First-principles data

Calculations on Li3Se4 in C2/m, #12 with r2SCAN+D4 yield a formation energy of -0.83 eV atom⁻¹.